When a surface Al atom (bonded to 4 O and F, and to O of the adsorbate; 1.9 Å below the adsorbate-free surface's top heavy atom) beside intact adsorbed CO2 on F-terminated amorphous Al2O3 (7.2 F nm⁻²) (coverage 0.90 per nm²) is calculated with r²SCAN on r²SCAN+rVV10 geometries (remark: one small patch, and a learned potential made the glass; the surface is metastable, as it has a lower form), the Bader charge of Al (ground state) is 2.53 e and the Bader charge of Al (with the core hole, counting its charge) is 2.99 e. When the S–B complex (S_N–B_Al) in wurtzite AlN (charge -1, atom: Al with 3 N at 1.86 to 1.87 Å and 1 S at 2.17 Å, 2.2 Å from the defect) is calculated with r2SCAN meta-GGA, the Bader charge of Al (ground state) is 2.37 e and the change in the Bader charge of Al (from the perfect crystal) is -0.03 e. When an Al atom inserted into amorphous GeS2 (charge 0, mean over cells) is calculated with r2SCAN meta-GGA (remark: a learned potential made the glass; charge or spin leaves the guest in some cells), the Bader charge of Al (at the transition state of migration) is 2.03 e, the net spin moment (at the transition state of migration) is 1 μB, the distance from Al to its nearest atom (at the transition state of migration) is 2.20 Å and the strain energy of the glass (at the transition state of migration) is 3.96 eV. We ran r²SCAN on r²SCAN+rVV10 geometries on an Al atom (in AlCl2; bonded to 2 Cl, and to Cl of the surface) of reacted AlMeCl2 (split into AlCl3 (with Cl from the slab, with no bond to the surface) and CH3 (on Si)) on dimerized Si(100) (2×1) with a monolayer of Cl, one on each dimer atom (coverage 0.85 per nm²) (remark: other products may be lower) and found that its Bader charge of Al (ground state) is 2.36 e, its Bader charge of Al (with the core hole, counting its charge) is 2.45 e and its adsorbate's gain of Bader electrons with the core hole (which overstates the charge transfer) is 0.38. When a surface Al atom (bonded to 7 Al, and to Cl and Ta of the adsorbate; 0.3 Å above the adsorbate-free surface's top heavy atom) beside intact adsorbed TaCl5 on bare Al(111) (coverage 0.91 per nm²) is calculated with r²SCAN on r²SCAN+rVV10 geometries, the Bader charge of Al (ground state) is 0.67 e and the Bader charge of Al (with the core hole, counting its charge) is -0.55 e. We ran r2SCAN meta-GGA on an Al dopant on a Si site (Al_Si) in Mo3Si (Pm-3n, #223) and found that its Bader charge of Al is 1.38 e, its magnetic moment of Al is 0 μB, its relaxation volume is 2.2 Å³ and its shortest Al-Mo distance is 2.75 Å. We ran r²SCAN on r²SCAN+rVV10 geometries on an Al atom (in C4H10AlO; bonded to O and C, and to 2 O of the surface) of the adsorbed product of the step O-H* + AlMe2(OiPr) → O-AlMe(OiPr)* + CH4 on amorphous Ta2O5 with 4.7 OH per nm² (coverage 0.79 per nm²) (remark: one small patch, and a learned potential made the glass; the surface is metastable, as it has a lower form; the product may have lower forms) and found that its Bader charge of Al (ground state) is 2.41 e, its Bader charge of Al (with the core hole, counting its charge) is 2.74 e and its adsorbate's gain of Bader electrons with the core hole (which overstates the charge transfer) is 0.26. When Al solute atom at an C lattice site, coherent TB on (111), in C (Fd-3m, #227) (charge 0, with its carrier, as in a heavily doped crystal) is calculated with r2SCAN meta-GGA, the Bader charge of Al (on the site nearest the fault plane) is 2.41 e, the distance from Al to its nearest atom (on the site nearest the fault plane) is 1.773 Å, the Bader charge of Al (far from the fault) is 2.42 e, the distance from Al to its nearest atom (far from the fault) is 1.772 Å and the relaxation volume (far from the fault) is 10.2 Å³. When an Al atom (in C2H6Al; bonded to 2 C, and to 2 O of the surface) of reacted AlMe3 (split into C2H6Al (on O) and CH3 (on Zn)) on hydroxylated wurtzite ZnO(0001) surface with 5.6 OH per nm² in bridge sites (coverage 0.92 per nm²) is calculated with r²SCAN on r²SCAN+rVV10 geometries (remark: the slab has an unscreened polarization field; other products may be lower), the Bader charge of Al (ground state) is 2.38 e, the Bader charge of Al (with the core hole, counting its charge) is 2.62 e and the adsorbate's gain of Bader electrons with the core hole (which overstates the charge transfer) is 0.29.